Calculated properties

| formula | system | functional | remark | log10(equilibrium coverage) of the molecularly adsorbed species at 250 °C, as a fraction of sites and with reactions neglected |
|---|---|---|---|---|
| amorphous HfO2 film surface with an areal OH density of 6.7/nm² | (dimethylamino)dimethyl(octyl)silane adsorbed, 2.39 nm² surface unit cell, gas-phase pressure of 10 Pa | transition-state theory on r²SCAN+rVV10 | not checked against measurements; includes a rearrangement of the surface; one patch of a glass that a learned potential made | -0.2 |
| amorphous SiO2 with 4.1 OH per nm² | bis(ethylcyclopentadienyl)ruthenium adsorbed on a full inhibitor layer of (dimethylamino)dimethyl(octyl)silane (bound by SiMe2(nOct)(NMe2) + H* → SiC10H23* + C2H7N; 2.8 per nm²), less one molecule per cell,, 1.45 nm² cell, gas at 10 Pa | transition-state theory on rev-vdW-DF2//r²SCAN+rVV10 | not checked against measurements; a better pose may have been missed; one patch of a glass that a learned potential made; the reference layer relaxed to a lower form; the slab has a lower form; with estimated vibrations | -7.3 |